DFT results

monoclinic In₂Si₂O₇ (C2/m), Co substitutional on Si, 1/8 substitution
functional: r2SCAN meta-GGA
lattice constant a: 6.655 Å
lattice constant b: 8.669 Å
lattice constant c: 4.752 Å
mean distance from the doped site to its 4 nearest neighbours: 1.767 Å
change in volume per atom: 1.379 %

tetragonal Ba₂Al₇Ge (P-4m2), Si substitutional on Al (site 3 of 5), 1/28 substitution
functional: r2SCAN meta-GGA
lattice constant a: 4.634 Å
lattice constant c: 10.96 Å
mean distance from the doped site to its 4 nearest neighbours: 2.601 Å
change in volume per atom: -0.434 %

BaCuCrTe3 (P21/m), (010) surface, 8.4 Å film
functional: HSE06 hybrid DFT
magnetic moment: 0.50 μB per atom

In7AlAs8 (Pmm2), Si substituting for As (site 5 of 6), 6.25% Si
functional: WC
theoretical gap between filled and empty levels: 0.000 eV

tetragonal Mg₃BN₃ (P4/mmm), (110) facet, t_film = 10.9 Å
functional: HSE06 hybrid DFT
surface energy: 0.75 J/m²

rhombohedral Ag₂Cu₇ (R-3)
functional: HSE06 hybrid DFT
theoretical band gap: 0.00 eV

Rh3CoNi12 (P4/mmm)
functional: r2SCAN+rVV10
remark: doubtful: it includes the strain energy of another functional's geometry
formation energy: 0.02 eV per atom

rhombohedral Ti₄Ru (R-3m), (10-10) facet, t_film = 6.4 Å
functional: HSE06 hybrid DFT
density of states within about 0.2 eV of the Fermi level: 0.751 states/eV per atom

rhombohedral PdNiF₆ (R-3)
functional: r2SCAN meta-GGA
largest spin moment on one atom: 1.703 μB

K2NaPb2Cl8 (P-1)
functional: DFT (PBEsol)
remark: doubtful: it relaxed to a cell whose proportions differ from the given one's by over 8%
formation energy: -1.41 eV per atom

rhombohedral TiInNi₂O₆ (R3)
functional: PET-OMat-S (machine-learned potential)
shear modulus (Hill average): 28.51 GPa
Young's modulus (Hill average): 80.65 GPa
highest zone-centre vibration of the computed cell: 640.4 cm⁻¹
energy of mixing from InNiO3 and TiNiO3 in the R3c structure: 7.471 meV/atom
Poisson's ratio (Hill average): 0.414
longitudinal speed of sound in a polycrystal: 5.815 km/s

diamond cubic Si (Fd-3m), Mo substituting for Si, 1 in 54
functional: PET-OMat-S (machine-learned potential)
substitution energy: 3.23 eV